{"formula": "Ti2N", "sg": "P42/mnm", "case": "Br migration by the interstitial mechanism, in the slowest direction, within the (001) plane", "xc": "PBEsol + harmonic transition-state theory on rescaled r²SCAN geometries and vibrations", "remark": "not checked against measurements; the small cell strains the saddle, raising its energy; one saddle of the network is mostly a move of host atoms, with an assumed prefactor; rough, as the barrier is comparable to kT", "log10 of the diffusivity in m²/s (100 °C)": -40.1, "log10 of the diffusivity in m²/s (400 °C)": -25.1, "log10 of the diffusivity in m²/s (800 °C)": -18.2, "activation energy of diffusion (Arrhenius slope at 400 °C) [eV]": 2.48, "log10 of the diffusion prefactor D0 in m²/s (400 °C)": -6.5}
{"formula": "Co", "sg": "P6_3/mmc", "case": "C interstitial migration, FM, minimum diffusivity direction, along [001]", "xc": "r²SCAN + harmonic transition-state theory on rescaled RPBE geometries and vibrations", "remark": "the same calculation in RPBE missed its lab check on diffusivities; this functional tends to overestimate metals' moments", "log10 of the diffusivity in m²/s (100 °C)": -30.8, "log10 of the diffusivity in m²/s (400 °C)": -19.7, "log10 of the diffusivity in m²/s (800 °C)": -14.6, "activation energy of diffusion (Arrhenius slope at 400 °C) [eV]": 1.84, "log10 of the diffusion prefactor D0 in m²/s (400 °C)": -6.0}
{"formula": "Ru2Al3", "sg": "I4/mmm", "case": "S interstitial migration, highest-D direction, (001) in-plane", "xc": "r²SCAN + harmonic transition-state theory", "remark": "not checked against measurements; most of the impurity would be trapped at vacancies, so a measured diffusivity would be lower", "log10 of the diffusivity in m²/s (100 °C)": -38.2, "log10 of the diffusivity in m²/s (400 °C)": -24.0, "log10 of the diffusivity in m²/s (800 °C)": -17.4, "activation energy of diffusion (Arrhenius slope at 400 °C) [eV]": 2.35, "log10 of the diffusion prefactor D0 in m²/s (400 °C)": -6.4}
{"formula": "IrSi", "sg": "Pnma", "case": "F interstitial migration, in its stable configuration F displaces Si and occupies its site, along [010], where diffusion is fastest", "xc": "r²SCAN + harmonic transition-state theory", "remark": "not checked against measurements; the barrier along one axis is at rougher settings; one hop wasn't confirmed by a DFT saddle, so a barrier may be higher; most of the impurity would be trapped at vacancies, so a measured diffusivity would be lower", "log10 of the diffusivity in m²/s (100 °C)": -14.1, "log10 of the diffusivity in m²/s (400 °C)": -11.1, "log10 of the diffusivity in m²/s (800 °C)": -9.7, "activation energy of diffusion (Arrhenius slope at 400 °C) [eV]": 0.49, "log10 of the diffusion prefactor D0 in m²/s (400 °C)": -7.5}
{"formula": "WSi2", "sg": "I4/mmm", "case": "Cl migration by the interstitial mechanism, in the fastest direction, within the (001) plane", "xc": "RPBE + harmonic transition-state theory on rescaled r²SCAN geometries and vibrations", "remark": "not checked against measurements; most of the impurity would be trapped at vacancies, so a measured diffusivity would be lower", "log10 of the diffusivity in m²/s (100 °C)": -28.1, "log10 of the diffusivity in m²/s (400 °C)": -18.4, "log10 of the diffusivity in m²/s (800 °C)": -13.9, "activation energy of diffusion (Arrhenius slope at 400 °C) [eV]": 1.61, "log10 of the diffusion prefactor D0 in m²/s (400 °C)": -6.3}
{"formula": "added hydrogen atom in amorphous Ta75Si25", "case": "average over simulation cells, without tunneling correction", "xc": "r²SCAN + harmonic transition-state theory", "remark": "this method missed its lab check on diffusion barriers; for H in metallic glasses such barriers are mostly above the measured ones; a learned potential made the glass; may be off by several orders of magnitude", "log10 of the diffusivity in m²/s (25 °C)": -17.0, "log10 of the diffusivity in m²/s (100 °C)": -14.9, "log10 of the diffusivity in m²/s (400 °C)": -11.2}
{"formula": "TaSi2", "sg": "P6_222", "case": "N interstitial migration, highest-D direction, (001) in-plane", "xc": "r²SCAN + harmonic transition-state theory", "remark": "not checked against measurements; a lower path may have been missed", "log10 of the diffusivity in m²/s (100 °C)": -19.5, "log10 of the diffusivity in m²/s (400 °C)": -13.6, "log10 of the diffusivity in m²/s (800 °C)": -10.9, "activation energy of diffusion (Arrhenius slope at 400 °C) [eV]": 0.98, "log10 of the diffusion prefactor D0 in m²/s (400 °C)": -6.3}
{"formula": "CoSi", "sg": "P2_13", "case": "S interstitial migration", "xc": "PBEsol + harmonic transition-state theory on rescaled r²SCAN geometries and vibrations", "remark": "not checked against measurements; the small cell strains the interstitial, raising its energy; the small cell strains the saddle, raising its energy; most of the impurity would be trapped at vacancies, so a measured diffusivity would be lower", "log10 of the diffusivity in m²/s (100 °C)": -13.1, "log10 of the diffusivity in m²/s (400 °C)": -10.6, "log10 of the diffusivity in m²/s (800 °C)": -9.5, "activation energy of diffusion (Arrhenius slope at 400 °C) [eV]": 0.41, "log10 of the diffusion prefactor D0 in m²/s (400 °C)": -7.5}
{"formula": "RuO2", "sg": "P4_2/mnm", "case": "P interstitial migration, along [001], the slowest diffusion direction", "xc": "PBEsol + harmonic transition-state theory on rescaled r²SCAN geometries and vibrations", "remark": "not checked against measurements; run without spin, though r2SCAN would give the crystal moments; one saddle of the network is mostly a move of host atoms, with an assumed prefactor; a lower path may have been missed; most of the impurity would be trapped at vacancies, so a measured diffusivity would be lower", "log10 of the diffusivity in m²/s (100 °C)": -31.5, "log10 of the diffusivity in m²/s (400 °C)": -20.5, "log10 of the diffusivity in m²/s (800 °C)": -15.6, "activation energy of diffusion (Arrhenius slope at 400 °C) [eV]": 1.77, "log10 of the diffusion prefactor D0 in m²/s (400 °C)": -7.3}
{"formula": "Au", "sg": "Fm-3m", "case": "B interstitial migration", "xc": "PBEsol + harmonic transition-state theory on rescaled r²SCAN geometries and vibrations", "remark": "the same calculation in r2SCAN missed its lab check on diffusivities", "log10 of the diffusivity in m²/s (100 °C)": -16.1, "log10 of the diffusivity in m²/s (400 °C)": -11.7, "log10 of the diffusivity in m²/s (800 °C)": -9.6, "activation energy of diffusion (Arrhenius slope at 400 °C) [eV]": 0.74, "log10 of the diffusion prefactor D0 in m²/s (400 °C)": -6.1}
{"formula": "TaN", "sg": "P-6m2", "case": "P migration by the interstitial mechanism, at rest P takes a site of N and pushes that atom out, in the slowest direction, along [001]", "xc": "RPBE + harmonic transition-state theory on rescaled r²SCAN geometries and vibrations", "remark": "not checked against measurements; the small cell strains the interstitial, raising its energy; the small cell strains the saddle, raising its energy; a lower path may have been missed; most of the impurity would be trapped at vacancies, so a measured diffusivity would be lower", "log10 of the diffusivity in m²/s (100 °C)": -80.0, "log10 of the diffusivity in m²/s (400 °C)": -47.1, "log10 of the diffusivity in m²/s (800 °C)": -31.8, "activation energy of diffusion (Arrhenius slope at 400 °C) [eV]": 5.47, "log10 of the diffusion prefactor D0 in m²/s (400 °C)": -6.1}
{"formula": "WC", "sg": "P-6m2", "case": "F interstitial migration, migration through the C site with F kicking out its occupant, direction of minimum diffusivity, (001) in-plane", "xc": "r²SCAN+rVV10 + harmonic transition-state theory on rescaled r²SCAN geometries and vibrations", "remark": "not checked against measurements; a lower path may have been missed; most of the impurity would be trapped at vacancies, so a measured diffusivity would be lower", "log10 of the diffusivity in m²/s (100 °C)": -55.0, "log10 of the diffusivity in m²/s (400 °C)": -33.0, "log10 of the diffusivity in m²/s (800 °C)": -22.8, "activation energy of diffusion (Arrhenius slope at 400 °C) [eV]": 3.65, "log10 of the diffusion prefactor D0 in m²/s (400 °C)": -5.7}
{"formula": "added sulfur atom in amorphous TiN", "case": "average over simulation cells, without tunneling correction", "xc": "PBEsol + harmonic transition-state theory on rescaled r²SCAN geometries and vibrations", "remark": "not checked against measurements; a site's energy may be too low, if the glass itself settled; a most stable site has a host atom moved to another place, and a lower one may have been missed; an unconverged hop may be higher; one hop may have a higher saddle; mostly host atoms move at a saddle, so the prefactor is poor; for H in metallic glasses such barriers are mostly above the measured ones; a learned potential made the glass; may be off by several orders of magnitude", "log10 of the diffusivity in m²/s (25 °C)": -89.1, "log10 of the diffusivity in m²/s (100 °C)": -72.6, "log10 of the diffusivity in m²/s (400 °C)": -43.4}
{"formula": "added fluorine atom in amorphous TaC", "case": "average over simulation cells, without tunneling correction", "xc": "PBEsol + harmonic transition-state theory on rescaled r²SCAN geometries and vibrations", "remark": "not checked against measurements; a site's energy may be too low, if the glass itself settled; a most stable site has a host atom moved to another place, and a lower one may have been missed; an unconverged hop may be higher; leaves out a cell with no converged saddle; for H in metallic glasses such barriers are mostly above the measured ones; a learned potential made the glass; may be off by several orders of magnitude", "log10 of the diffusivity in m²/s (25 °C)": -64.1, "log10 of the diffusivity in m²/s (100 °C)": -52.6, "log10 of the diffusivity in m²/s (400 °C)": -32.2}